Task: estimate the BLYP result for Ta2NbV3Mn6 in Cmmm (+1% biaxial strain in the (010) plane).
Answer: density of states within about 0.4 eV of the Fermi level 0.525 states/eV per atom

Q: What does SevenNet-0+D3(BJ) (machine-learned potential) give for Al2Sc3YN6 in P2/m, #10 (remark: without LO-TO splitting)?
A: The highest zone-center phonon is 765 cm⁻¹.

Q: What does MACE-MPA-0 (machine-learned potential) give for PbSnBa2O6 in C2/m, #12 (under uniaxial strain of +2% in the [100] direction)?
A: The volume is 15.7 Å³ per atom.

Task: estimate the AM05 result for Ag3VSe4 in P-43m (remark: doubtful).
Answer: electron effective mass 3.39 electron masses